Simulation summary

YCoAl4 (Cmcm) was studied in DFT (PBE), where its V/N equals 17.2 Å^3/atom.